1. CaCd2Zn2Te5 [#160]: PET-MAD-S 1.6 (machine-learned potential) (remark: without LO-TO splitting) highest zone-center phonon 233 cm⁻¹
2. AgCuZnGeTe4 [#82], +0.75% biaxial strain parallel to (001): DFT-r2SCAN lowest optical phonon at the zone centre (negative if imaginary) 42.20 cm⁻¹